Simulation summary

We ran HSE on LuScB2O6 (R-3) (remark: doubtful: it includes the strain energy of another functional's geometry) and found that its energy relative to the composition-weighted average of LuBO₃ and ScBO₃ in their R3̄c forms is -2.237 meV/atom.